{"compound": "HfZrPtSe3STe2", "space_group": "Cm", "method": "HSE06+D3(BJ)", "remark": "doubtful: it includes the strain energy of another functional's geometry", "formation energy referenced to the Cm phases of Hf2PtSe3STe2 and Zr2PtSe3STe2 [meV/atom]": -2.700}